First-principles data

free-standing (111) slab of polar orthorhombic (Pca21) HfO2 with 5 cation layers, polar axis c, with 2 × (OH⁻ added on the positive face and H⁺ added on the negative face) per 45 Å² cell / PBEsol on r2SCAN+rVV10 geometries (remark: not checked against measurements; sensitive to the arrangement of H) / vacuum level at the polarization's positive face minus that at its negative face 0.06 eV